{"formula": "boron impurity occupying silicon site 2 in plane 5, surrounded by 4 Si, at an amorphous Ti0.50Si0.50 contact on silicon (sample 20)", "xc": "r2SCAN (VASP, relaxed, k points: 4)", "segregation energy from the bulk [eV]": -0.24, "shift of the electron barrier [eV]": 1.079, "volume added by the dopant [Å³]": -11.4}
{"formula": "Si-site P at the junction of amorphous Ti0.50(Si,Ge)0.50 with Si0.5Ge0.5 (wide sample no. 4, plane 4, site no. 1, local environment: 2 Ge, 2 Si)", "xc": "r2SCAN (our DFT code, on VASP's structure)", "segregation energy from the bulk [eV]": -0.52, "shift of the electron barrier [eV]": -0.216}